Computed values

C9H9ClN2O2 (space group P-1); r2SCAN+rVV10; mean Bader atomic volume of carbon: 8.6 Å3; mean Bader atomic volume of hydrogen: 5.8 Å3; mean Bader atomic volume of oxygen: 17.5 Å3; mean Bader atomic volume of nitrogen: 12.8 Å3; mean Bader atomic volume of chlorine: 27.5 Å3
Tl5I4Br (space group Immm); r2SCAN+rVV10; mean Bader atomic volume of thallium: 33.6 Å3; mean Bader atomic volume of iodine: 49.8 Å3; mean Bader atomic volume of bromine: 40.3 Å3